Calculated properties

Ge(001) 2×1 surface without co-adsorbates, reaction CH2* → CH* + H* (decomposition of an adsorbed fragment; the group's H moves to a surface Ge atom that is two bonds from its site) bridging the two atoms of one dimer (Ge and Ge), periodic surface cell, 2.56 nm² by r2SCAN+rVV10 (remark: other bonds change too; the surface rearranged as it relaxed) → TS distance between the H and Ge atoms that become bonded 1.65 Å, d(C–H) at the TS (bond cleaved) 2.06 Å, lower bound on ν_imag at the transition state 772 cm⁻¹
cubic Ru (space group Fm-3m, no. 225), compression ∥ [110], all other σ_ij = 0 by r2SCAN meta-GGA (remark: past the first instability in r2SCAN) → dilatation ΔV/V_0 at an applied compressive strain of 8% -4.0 %, dilatation ΔV/V_0 at an applied compressive strain of 10% -4.8 %, dilatation ΔV/V_0 at an applied compressive strain of 12% -5.3 %, dilatation ΔV/V_0 at an applied compressive strain of 14% -5.5 %, dilatation ΔV/V_0 at an applied compressive strain of 14.7% -4.9 %, dilatation ΔV/V_0 at an applied compressive strain of 15.4% -4.3 %
amorphous In-Zn oxide (In:Zn = 1:2), Zn atom (bonded to 4 O at 1.94 to 2.02 Å), defect-free, quenched sample 5 by HSE06 on r2SCAN geometries (remark: such values missed their lab check; a learned potential made the glass) → ⁶⁷Zn C_Q -14.2 MHz
tetragonal Ru2Al3 (space group I4/mmm, no. 139), Mo dissolved, rich limits from the elemental reference phases or the onset of spontaneous vacancy formation, neglecting secondary compound phases by optB86b-vdW on r2SCAN geometries (remark: the same calculation in r2SCAN missed its lab check) → Q (V_Al mechanism, equilibrium, Ru-rich, from the most stable site) 2.64 eV, activation energy for Al-vacancy-mediated diffusion at equilibrium under Al-rich conditions, referenced to the most stable site 4.70 eV
hexagonal BN, O–vacancy defect pair (O(N)–V(B)), at the measured lattice, charge 0, C2v symmetry, atom: the defect's O, with 2 B as neighbours by r2SCAN meta-GGA → B-O-B angle 124 deg
amorphous multicomponent oxide with In, Ga and Zn cations in a mole ratio of 3:2:1, O atom (bonded to 2 In and 1 Ga; 2.87 Å from the defect) at interstitial H (charge -1; as H on metal; nearest metals Zn at 1.7 Å, In at 2.0 Å, Ga at 3.0 Å, In at 3.3 Å and Zn at 3.4 Å) by r2SCAN meta-GGA (remark: not checked against measurements; a learned potential made the glass; usually not the lowest form at this charge; includes a lasting rearrangement of the glass; without the cell's charged background, about 0.2 eV higher per unit of positive charge; with the core hole its sign may differ) → initial-state O 1s core-level shift (CLS) from the mean O binding energy in the defect-free film 0.37 eV, initial-state oxygen 1s core-electron binding energy minus that of the same atom without the defect -0.16 eV
a parallel bilayer of MoS2 sliding from AbA BcB to AbA CaC stacking, at +1% biaxial strain, sites lettered from the bottom, anions in capitals by rev-vdW-DF2 (remark: not checked against measurements; this method probably binds layers somewhat too strongly) → interlayer binding energy per unit area 22.36 meV/Å², energy barrier for interlayer sliding 16.88 meV per unit cell, sliding barrier per area ΔE/A 1.910 meV/Å²
near-interfacial C_i defect in the SiO2-on-4H-SiC(1-100) structure, 1.0 Å into the amorphous SiO2 from interface 2, bonded to 1 C + 1 O at charge +2, bonded to 1 C + 1 O + 1 Si at charge -2 by HSE06 hybrid DFT (remark: one site in one model; one charge is only metastable; not converged with the cell's size; this method missed its lab check) → vertical charge transition level (charge -2 to -1) above the valence-band maximum of 4H-SiC 3.46 eV, E(q = -1, geometry of q = -2) − E(q = -1, relaxed geometry) 0.60 eV, ΔQ (-1/-2) 1.7 amu^½ Å
gaseous TeH(OtBu), name: (tert-butoxo)hydridotellurium by CCSD(T)//ωB97X-D3(BJ) (remark: not checked against measurements; the ion is at best metastable) → adiabatic ionisation potential (AIP) 7.99 eV
tetragonal Ta4N5 (space group I4/m, no. 87), diffusion of interstitial In by PBEsol on r2SCAN geometries (remark: not checked against measurements; a lower path may be missing) → migration energy along [001] 4.51 eV, upper limit on the migration energy for diffusion in all three dimensions 5.21 eV, formation energy of the highest transition state for In migration, referenced to bulk In 9.24 eV
amorphous multicomponent oxide with In, Ga and Zn cations in a mole ratio of 1:2:1, O atom (bonded to 2 Ga and 1 Zn; 2.76 Å from the defect) at an O vacancy holding one H (charge +1; as H on metal; the missing O was bonded to 2 Ga and 1 Zn; nearest metals Ga at 1.6 Å, Zn at 2.6 Å, Ga at 2.7 Å, Ga at 2.9 Å and Ga at 3.1 Å) by r2SCAN meta-GGA (remark: such values missed their lab check; a learned potential made the glass) → nuclear quadrupole coupling constant C_Q of ¹⁷O 5.72 MHz, asymmetry parameter of the nuclear quadrupole interaction 0.30
amorphous multicomponent oxide with In, Ga and Zn cations in a mole ratio of 5:1:3, In atom (bonded to 5 O; to 4 O without the defect; 3.64 Å from the defect) at an O vacancy holding one H (charge +1; as H on metal; the missing O was bonded to 4 In; nearest metals In at 2.0 Å, In at 2.0 Å, In at 2.3 Å, In at 3.6 Å and In at 3.6 Å) by r2SCAN meta-GGA (remark: not checked against measurements; a learned potential made the glass; without the cell's charged background, about 0.2 eV higher per unit of positive charge; with the core hole its sign may differ) → initial-state In 1s core-level shift (CLS) from the mean In binding energy in the defect-free film -0.19 eV, initial-state indium 1s core-electron binding energy minus that of the same atom without the defect -0.28 eV
wurtzite AlN with Zn on 8.33% of the cation sites and Hf on 8.33% of the cation sites, (0001) film at 0% biaxial strain, one quasi-random Al40Zn4Hf4N48 cell, uniform polarization reversal through the layered hexagonal structure by r2SCAN+rVV10 (remark: not checked against measurements) → energy barrier for polarization reversal 358.6 meV per formula unit, reaction energy of polarization switching, E_final − E_initial, without dopant rearrangement 2.0 meV per formula unit, P_s along c (ΔP/2) 125.7 μC cm⁻²
shorted TiC/PbZr0.5Ti0.5O3/TiC ferroelectric capacitor (tetragonal P4mm film, all layers (001)-oriented), 16 cation planes thick, ending in (Zr,Ti)O2 below and PbO above, ordered alloy, rock-salt TiC strained to fit the film, abrupt single-domain model by PBEsol on r2SCAN+rVV10 geometries (remark: not checked against measurements; the electrode is strained by up to 7.7%) → energy per unit area for upward polarization relative to downward 0.43 J/m2
otherwise clean AlN(10-10), reaction In(CH3)2* → InCH3* + CH3* (decomposition of an adsorbed fragment; the group's CH3 moves to a surface Al atom that is three or more bonds from its site, and its In atom bonds to a surface N atom that is two bonds from its site) at two bonded surface atoms (Al-H and N-In(CH3)2), 1.23 nm² cell by RPBE//r2SCAN+rVV10 (remark: r2SCAN+rVV10 missed its lab check on barriers; the saddle may be that of another motion) → E_a 0.15 eV, E_a (reverse) 0.34 eV
aqueous Si-C bond scission in Si(OSiH3)2(OH)-CH3 (low-k OSG cluster model) by 2 HF, extra explicit H2O: 3, etchant: 1 mol/L, preassociated, mechanism: associative by r2SCAN-D4/SMD//B3LYP-D4 (remark: this method missed its lab check) → Gibbs free energy of association of the separated reactants into the reactant complex at 25 °C 24.3 kJ mol⁻¹, free energy of TS1 (Si–F formation with H transfer) relative to the isolated reactants at 25 °C 67.5 kJ mol⁻¹, Gibbs energy of the addition intermediate at 25 °C measured from the isolated reactants 54.5 kJ mol⁻¹, TS2 free energy relative to the reactants at infinite separation (Si-C breaking, transfer of 2 H, T = 25 °C) 155.1 kJ mol⁻¹, G_rel of the product complex (25 °C, reference: infinitely separated reactants) -81.6 kJ mol⁻¹
interstitial O near the interface of amorphous La2O3 on amorphous SiO2, 4.8 Å into the amorphous SiO2 from interface 2, bonded to 1 O + 1 Si at charge 0, bonded to 2 Si at charge -2, Fermi level at the VBM of amorphous La2O3, against O2 molecules by r2SCAN meta-GGA (remark: one site in one model; not checked against measurements) → ΔE_f, charge state 0 1.40 eV, ΔE_f, charge state -1 2.27 eV
CH3-terminated Si(111) (one CH3 per surface Si atom), surface Si atom (bonded to Si, and to 3 O of the adsorbate; 2.8 Å below the adsorbate-free surface's top heavy atom) beside reacted RuO4 (split into HORu (with H from the slab, on C) and 3 × O (on Si)), areal coverage of 0.87 per square nanometer by r2SCAN ΔSCF on r2SCAN+rVV10 geometries (remark: its lab check passed, but had no case like this; other products may be lower) → Si 2p3/2 core-level binding energy (CLBE, from the surface's pre-adsorption vacuum level, aligned to one measured peak) 105.15 eV, Si 2p3/2 binding energy shift relative to the substrate peak 2.10 eV, Si 2p3/2 CLS in the initial-state approximation, relative to the substrate peak 1.13 eV, relaxation contribution to the Si 2p3/2 chemical shift with respect to the substrate peak 0.97 eV
β-ZrF4 (100) surface, reaction Zr(NMe3)* + 4 F* → Zr vacancy + ZrF4(NMe3)(g) at a top Zr atom (originally bonded to 6 F), 1.54 nm^2 surface supercell by ωB97M-V//r2SCAN+rVV10 (remark: not checked against measurements) → desorption energy of the volatile etch product 4.05 eV
amorphous multicomponent oxide with In, Ga and Zn cations in a mole ratio of 4:2:3, In atom (bonded to 5 O; 3.46 Å from the defect) at an O vacancy (charge 0; the missing O was bonded to 2 In and 1 Zn; nearest metals In at 1.8 Å, Zn at 2.0 Å, In at 2.1 Å, In at 3.5 Å and Ga at 3.5 Å) by r2SCAN meta-GGA (remark: not checked against measurements; a learned potential made the glass; with the core hole its sign may differ) → initial-state In 1s core-level shift (CLS) from the mean In binding energy in the defect-free film 0.59 eV, initial-state indium 1s core-electron binding energy minus that of the same atom without the defect 0.04 eV
amorphous oxide of Ga and Zn in the atomic ratio 1:2, O atom (neighbours Ga at 1.80 Å (which has 4 O), Zn at 1.91 Å (4 O), Zn at 1.92 Å (4 O)), melt-quench model no. 5, without defects by r2SCAN meta-GGA (remark: not checked against measurements; a learned potential made the glass) → initial-state O 1s core-level shift (CLS) from the mean O binding energy in the defect-free film -0.80 eV
amorphous oxide of Ga and Zn in the atomic ratio 5:1, Ga atom (bonded to 4 O; 3.83 Å from the defect) at an O vacancy with one H 2.4 Å away (charge -1; as H on metal; the missing O was bonded to 3 Ga; the metals nearest to the vacant site are Ga at 1.5 Å, Ga at 1.7 Å, Ga at 2.1 Å, Ga at 3.1 Å and Zn at 3.4 Å) by HSE06 on r2SCAN geometries (remark: such values missed their lab check; a learned potential made the glass; metals trap two of the electrons) → ⁷¹Ga C_Q -17.5 MHz
zinc-blende ZnS, Ag–Na defect pair (Ag(Zn)–Na(Zn)), minimum-energy configuration at every charge state by HSE06 hybrid DFT (remark: the pair may not be bound; not checked against measurements) → trace of the relaxation volume tensor for q = -2, E_F at the VBM 20.3 Å³, relaxation volume at charge -2, Fermi level at the bottom of the conduction band 0.0 Å³, minimum dE_f/dε over defect orientations for biaxial tensile strain in the (001) plane, q = -2, E_F at the VBM -85 meV/%, biaxial strain coefficient of the defect formation energy ((001) plane, tensile positive), highest value over all orientations, charge state -2, Fermi energy at the valence-band edge -63 meV/%, lowest slope of formation energy vs. tensile strain among defect orientations, uniaxial stress along [110], charge -2, Fermi level at the valence band maximum -44 meV/%, strain coefficient of the formation energy (tension positive) for uniaxial loading along [110] with free lateral relaxation, most positive over orientations, charge -2, Fermi level at E_V -23 meV/%
HfO2(-111) (monoclinic, hydroxylated, 2.3 terminal OH nm⁻² + 2.3 bridging OH nm⁻²), surface O atom (bonded to H and Hf, and to Ta of the adsorbate; 0.1 Å above the adsorbate-free surface's top heavy atom) beside the adsorbed product of the step O-H* + Ta(NMe2)5 → O-Ta(NMe2)4* + HNMe2, areal coverage of 0.76 per square nanometer by PBEsol ΔSCF on r2SCAN+rVV10 geometries (remark: its lab check passed, but had no case like this; the product may have lower forms) → O 1s core-level binding energy (CLBE, from the surface's pre-adsorption vacuum level, aligned to one measured peak) 536.56 eV, O 1s binding energy shift relative to the substrate peak 1.21 eV
initially bare Si0.5Ge0.5(100)-p(2×2) with buckled dimers after adsorption of 13.1 H per nm², removal of one surface atom as GeH4(g), 1.23 nm^2 surface supercell by r2SCAN+rVV10 (remark: not checked against measurements; a rebuilt layer, which a real surface needn't reach; an upper bound; one random arrangement of the alloy) → energy of removal at the most favourable site found, using surface ligands where any are needed 0.75 eV
monoclinic Ga2O3, Al–Ca defect pair (Al(Ga)–Ca(Ga)), charge +1, spin 1, on the Ga site with 6 O at a mean 2.00 Å and the Ga site with 6 O at a mean 2.00 Å, about C1 symmetry, nucleus: Al with 6 O at 1.88 to 1.96 Å, part of the defect, 5.24 Å from the atom with the most spin by HSE06 hybrid DFT → ²⁷Al nuclear quadrupole coupling constant (NQCC) 3.16 MHz, nuclear quadrupole coupling asymmetry η 0.74, Voronoi atomic spin population ρ -0.007 electrons, integrated s spin density inside the atomic PAW sphere -0.002 electrons, local p-channel spin population (PAW-sphere projection) -0.004 electrons, d-orbital spin population in the atom's PAW sphere -0.002 electrons
4H-SiC, Cl–N defect pair (Cl(C)–N(C)), 4H polytype, charge -1, spin 1/2, on the hexagonal site of C and the hexagonal site of C, about C1 symmetry, nucleus: Si with 3 C at 1.83 to 1.84 Å and 1 Cl at 2.43 Å, with the most spin by DD-PBE0 on HSE06 geometries → Voronoi atomic spin population ρ 0.287 electrons
bare NiSi(010), in the setting Pnma, whose b is the shortest axis, surface Ni atom (bonded to 4 Si, and to Br and Ti of the adsorbate; 0.3 Å above the adsorbate-free surface's top heavy atom; one of 2 alike) beside reacted TiBr4 (split into Br3Ti (on Ni and Si) and Br (on Si)), coverage 0.89 per nm² by PBEsol ΔSCF on r2SCAN+rVV10 geometries (remark: its lab check passed, but had no case like this; the thin slab distorts; the surface is metastable, as it has a lower form; its calibration, in a metal, may not carry over; other products may be lower) → Ni 2p3/2 BE (vs. E_F, one-point calibration to experiment) 852.75 eV
amorphous oxide of Ga and Zn in the atomic ratio 1:5, Ga atom (bonded to 4 O; 2.86 Å from the defect) at an O vacancy holding one H (charge +1; as H on metal; the missing O was bonded to 2 Ga and 1 Zn; nearest metals Ga at 1.7 Å, Zn at 2.0 Å, Ga at 2.9 Å, Zn at 3.1 Å and Ga at 3.4 Å) by r2SCAN meta-GGA (remark: not checked against measurements; a learned potential made the glass; without the cell's charged background, about 0.2 eV higher per unit of positive charge; with the core hole its sign may differ) → initial-state Ga 1s core-level shift (CLS) from the mean Ga binding energy in the defect-free film 0.71 eV, initial-state gallium 1s core-electron binding energy minus that of the same atom without the defect 0.69 eV
first intermediate in the aqueous cleavage of the Si-O bond of Si(CH3)2(OH)-OSi(OH)3 (a cluster model of a low-k organosilicate) by HF with H3PO4, 3 further explicit waters, etchant at 1 mol/L, its parts already together, associative path; at this point: adduct by B3LYP-D4/C-PCM → length of the Si–O bond to the leaving group 1.672 Å, Si–F bond distance (new bond) 1.746 Å, ∠(new bond, bond to LG) 92 deg
amorphous oxide of Ga and Zn in the atomic ratio 2:1, O atom (bonded to 2 Ga and 1 Zn; 3.87 Å from the defect) at an O vacancy holding one H (charge +1; as H on metal; the missing O was bonded to 2 Ga and 1 Zn; nearest metals Ga at 1.7 Å, Zn at 2.0 Å, Ga at 2.5 Å, Zn at 2.9 Å and Ga at 3.1 Å) by r2SCAN meta-GGA (remark: not checked against measurements; a learned potential made the glass; includes a lasting rearrangement of the glass; without the cell's charged background, about 0.2 eV higher per unit of positive charge; with the core hole its sign may differ) → initial-state O 1s core-level shift (CLS) from the mean O binding energy in the defect-free film -0.67 eV, initial-state oxygen 1s core-electron binding energy minus that of the same atom without the defect -0.30 eV
GaN, Zn–vacancy defect pair (Zn(Ga)–V(Ga)), spin magnetic moments of 2 and 3 μB in charge states 0 and -1, respectively, metastable in charge state 0 by r2SCAN meta-GGA (remark: the same atoms are lower as another defect; may be a broken-symmetry spin state; the spin is unsure) → ΔQ (0/-1) 1.26 amu^½ Å, largest shift in atomic position between the relaxed 0 and -1 charge states 0.08 Å